We ran PBEsol on WPt3 (P4/mmm) and found that its bulk modulus K is 298 GPa.
When Hg2CdZnO4 (No. 121) is calculated with PET-OMat-S (machine-learned potential) (remark: doubtful: the cell is unstable against strain in DFT), the bulk modulus K is 92 GPa.
We ran PBEsol on Cs6OTe2 (No. 225) and found that its bulk modulus K is 13 GPa.
We ran PBEsol on Sn3PbS2Se2 (No. 12) and found that its bulk modulus K is 58 GPa.